Simulation summary

B5PAsSb3 in R3m, no. 160, +1.5% biaxial strain in the (10-10) plane
functional: HSE06
computed electronic band gap: 0.94 eV

MgZnCdSe2Te in P1, no. 1
functional: HSE06
computed electronic band gap: 2.17 eV

Ca3SbBr2Cl in P4/mmm
functional: DD-RSH-CAM
computed electronic band gap: 3.27 eV

W2Ru3Pt3 in P-6m2, no. 187
functional: PBEsol
computed electronic band gap: 0.00 eV